Simulation summary

Formula & Symmetry & Case & Theory & Remark & Result \\
\hline
Hf3TiC2N2 & P4/mmm & neutral Ti vacancy, 32-atom cell, from the pure elements & r²SCAN & - & ΔEf 3.5 eV \\
tetragonal Sn₃Ge₅ & P-4m2 & Sb substitutional on Ge (next to 2 Ge and 2 Sn), 1 out of 20 & r²SCAN & - & near-Fermi-level density of states (DOS, window half-width ≈ 0.4 eV) 0.130 states/eV per atom \\
monoclinic Sr₃Zn₂Sn₄(110) & C2/m & 8.7 Å thick film & HISS & - & workfunction 3.3 eV \\
orthorhombic CaAu₂ & Imma & neutral H interstitial, cell size N_atoms = 24 & HSEsol & - & near-Fermi-level density of states (DOS, window half-width ≈ 0.4 eV) 0.276 states/eV per atom \\
tetragonal Ta₃Ru₂Al & P4/mmm & neutral Ru-site vacancy, cell size N_atoms = 24 & SOGGA & - & near-Fermi-level density of states (DOS, window half-width ≈ 0.4 eV) 0.733 states/eV per atom \\
Pt4ZnAl3 & I4/mmm & (100) surface, 8.0 Å film & r²SCAN & - & calculated E_gap 0.0 eV \\
tetragonal WPt₂Cu & P4/mmm & neutral W antisite on the Cu site, cell size N_atoms = 32 & PBEsol & - & near-Fermi-level density of states (DOS, window half-width ≈ 0.4 eV) 0.539 states/eV per atom \\
YbAu2Si2 & I4/mmm & (100) surface, 10.6 Å film & PBEsol & doubtful & near-Fermi-level density of states (DOS, window half-width ≈ 0.2 eV) 1.592 states/eV per atom \\